Computed values

Task: estimate the r²SCAN+rVV10 result for a single Sn adatom at a close-packed step of Ir(100).
Answer: distance to the nearest Ir atom (at the step's foot) 2.76 Å, Bader charge (at the step's foot) 0.69 e and magnitude of its Hirshfeld spin moment (at the step's foot) 0.00 μB